First-principles data

wurtzite Al0.75Sc0.25N with In on 8.33% of the cation sites, stress-free, one quasi-random Al32Sc12In4N48 cell
functional: HSE06
longitudinal sound speed along c at open circuit: 8.77 km/s

wurtzite Al<sub>0.67</sub>Sc<sub>0.33</sub>N doped with 8.33% Y on the cation sites, fully relaxed Al<sub>28</sub>Sc<sub>16</sub>Y<sub>4</sub>N<sub>48</sub> supercell, one special quasi-random structure
functional: PBEsol
longitudinal sound speed along c at open circuit: 7.99 km/s

wurtzite ZnO with Ge on 4.17% of the cation sites and compensating vacancies on 4.17% of the cation sites, stress-free, one quasi-random Zn44Ge2O48 cell
functional: LDA
remark: not checked against measurements
longitudinal sound speed along c at open circuit: 6.19 km/s

wurtzite GaN doped with 16.7% In on the cation sites, film orientation (0001), +3% biaxial strain, Ga<sub>40</sub>In<sub>8</sub>N<sub>48</sub> simulation cell, one quasi-random structure
functional: r2SCAN+rVV10
remark: not checked against measurements
longitudinal sound speed along c at open circuit: 7.25 km/s

wurtzite AlN doped with 16.7% B on the cation sites, film orientation (0001), +2% biaxial strain, Al<sub>40</sub>B<sub>8</sub>N<sub>48</sub> simulation cell, one quasi-random structure
functional: PBEsol
remark: not checked against measurements
longitudinal sound speed along c at open circuit: 10.68 km/s

wurtzite GaN with Mg on 8.33% of the cation sites and Ti on 8.33% of the cation sites, (0001) film at 0% biaxial strain, one quasi-random Ga40Mg4Ti4N48 cell
functional: r2SCAN
remark: not checked against measurements
longitudinal sound speed along c at open circuit: 7.86 km/s

wurtzite Al<sub>0.67</sub>Sc<sub>0.33</sub>N doped with 12.5% Y on the cation sites, fully relaxed Al<sub>26</sub>Sc<sub>16</sub>Y<sub>6</sub>N<sub>48</sub> supercell, one special quasi-random structure
functional: r2SCAN+rVV10
longitudinal sound speed along c at open circuit: 8.08 km/s

wurtzite Al<sub>0.67</sub>Sc<sub>0.33</sub>N doped with 50% Ga on the cation sites, fully relaxed Ga<sub>24</sub>Sc<sub>16</sub>Al<sub>8</sub>N<sub>48</sub> supercell, one special quasi-random structure
functional: r2SCAN+rVV10
longitudinal sound speed along c at open circuit: 7.47 km/s

w-AlN with 25% Sc on the cation sublattice, ordered as complete columns parallel to c, σ = 0, Al<sub>36</sub>Sc<sub>12</sub>N<sub>48</sub> supercell
functional: HSE06
longitudinal sound speed along c at open circuit: 9.54 km/s

wurtzite AlN doped with 16.7% Dy on the cation sites, fully relaxed Al<sub>40</sub>Dy<sub>8</sub>N<sub>48</sub> supercell, one special quasi-random structure
functional: PBEsol
longitudinal sound speed along c at open circuit: 8.11 km/s

wurtzite AlN with Hf on 2.08% of the cation sites and C on 2.08% of the anion sites, stress-free, one quasi-random Al47HfCN47 cell
functional: r2SCAN
longitudinal sound speed along c at open circuit: 10.72 km/s

wurtzite GaN doped with 4.17% Er on the cation sites, fully relaxed Ga<sub>46</sub>Er<sub>2</sub>N<sub>48</sub> supercell, one special quasi-random structure
functional: PBEsol
remark: not checked against measurements
longitudinal sound speed along c at open circuit: 7.53 km/s

wurtzite GaN with Sb on 25% of the cation sites, stress-free, one quasi-random Ga36Sb12N48 cell
functional: LDA
remark: not checked against measurements; the gap is narrow, which makes responses unsure
longitudinal sound speed along c at open circuit: 6.55 km/s

wurtzite AlN doped with 16.7% Lu on the cation sites, film orientation (0001), +3% biaxial strain, Al<sub>40</sub>Lu<sub>8</sub>N<sub>48</sub> simulation cell, one quasi-random structure
functional: r2SCAN
remark: not checked against measurements
longitudinal sound speed along c at open circuit: 7.86 km/s

wurtzite AlN doped with 8.33% Er on the cation sites, fully relaxed Al<sub>44</sub>Er<sub>4</sub>N<sub>48</sub> supercell, one special quasi-random structure
functional: LDA
longitudinal sound speed along c at open circuit: 9.28 km/s

wurtzite-type ZnO containing 4.17 at.% substitutional selenium on an anion basis, σ = 0, Zn<sub>48</sub>O<sub>46</sub>Se<sub>2</sub> supercell
functional: r2SCAN
remark: not checked against measurements
longitudinal sound speed along c at open circuit: 6.39 km/s

wurtzite AlN alloyed with B and La at 8.33% and 8.33% of the cation sites, respectively, fully relaxed Al<sub>40</sub>B<sub>4</sub>La<sub>4</sub>N<sub>48</sub> supercell, one special quasi-random structure
functional: LDA
longitudinal sound speed along c at open circuit: 9.53 km/s

cation-deficient wurtzite ZnO with 6.25% of cation sites vacant to compensate In on 12.5% of cation sites, fully relaxed Zn<sub>39</sub>In<sub>6</sub>O<sub>48</sub> supercell, one special quasi-random structure
functional: HSE06
remark: not checked against measurements
longitudinal sound speed along c at open circuit: 5.59 km/s

wurtzite GaN doped with 16.7% Gd on the cation sites, film orientation (0001), +2% biaxial strain, Ga<sub>40</sub>Gd<sub>8</sub>N<sub>48</sub> simulation cell, one quasi-random structure
functional: r2SCAN+rVV10
remark: not checked against measurements
longitudinal sound speed along c at open circuit: 6.65 km/s

wurtzite Al<sub>0.67</sub>Sc<sub>0.33</sub>N doped with 16.7% Ga on the cation sites, film orientation (0001), -3% biaxial strain, Al<sub>24</sub>Sc<sub>16</sub>Ga<sub>8</sub>N<sub>48</sub> simulation cell, one quasi-random structure
functional: r2SCAN
remark: not checked against measurements
longitudinal sound speed along c at open circuit: 8.96 km/s

wurtzite Al<sub>0.75</sub>Sc<sub>0.25</sub>N with Zn on 6.25% of the cation sites and compensating vacancies on 2.08% of the N sites, fully relaxed Al<sub>33</sub>Sc<sub>12</sub>Zn<sub>3</sub>N<sub>47</sub> supercell, one special quasi-random structure
functional: PBEsol
longitudinal sound speed along c at open circuit: 8.63 km/s

wurtzite GaN alloyed with Sr and Ge at 8.33% and 8.33% of the cation sites, respectively, fully relaxed Ga<sub>40</sub>Sr<sub>4</sub>Ge<sub>4</sub>N<sub>48</sub> supercell, one special quasi-random structure
functional: LDA
remark: not checked against measurements; the atoms moved further after the cell was relaxed, which leaves some stress
longitudinal sound speed along c at open circuit: 7.41 km/s

wurtzite Al<sub>0.67</sub>Sc<sub>0.33</sub>N doped with 8.33% In on the cation sites, fully relaxed Al<sub>28</sub>Sc<sub>16</sub>In<sub>4</sub>N<sub>48</sub> supercell, one special quasi-random structure
functional: r2SCAN+rVV10
longitudinal sound speed along c at open circuit: 8.27 km/s

wurtzite AlN alloyed with Mg and Hf at 16.7% and 16.7% of the cation sites, respectively, film orientation (0001), +1% biaxial strain, Al<sub>32</sub>Mg<sub>8</sub>Hf<sub>8</sub>N<sub>48</sub> simulation cell, one quasi-random structure
functional: PBEsol
remark: not checked against measurements
longitudinal sound speed along c at open circuit: 7.26 km/s